First-principles data

RPBE on r2SCAN geometries run on zirconium boride in P6/mmm, No. 191, Li impurity, rich limits set by the pure elements or spontaneous vacancies, ignoring other compounds (remark: the same calculation in r2SCAN missed its lab check; may not be converged with the cell's size; this route is in doubt) finished: activation energy for Zr-vacancy-mediated diffusion at equilibrium under Zr-rich conditions, referenced to the most stable site = 9.78 eV, equilibrium Ea for Zr-vacancy-assisted diffusion from the ground-state site, B-rich = 6.79 eV
PBEsol on r2SCAN geometries run on ZrSi2 in Cmcm, dissolved Y, rich limits set by the pure elements or spontaneous vacancies, ignoring other compounds (remark: the same calculation in r2SCAN missed its lab check) finished: activation energy for Zr-vacancy-mediated diffusion at equilibrium under Zr-rich conditions, referenced to the most stable site = 8.84 eV, equilibrium Ea for Zr-vacancy-assisted diffusion from the ground-state site, Si-rich = 6.56 eV